First-principles data

Sc2SiSe (space group I41/amd), (100) surface by r²SCAN -> surface energy per unit area 0.73 J/m^2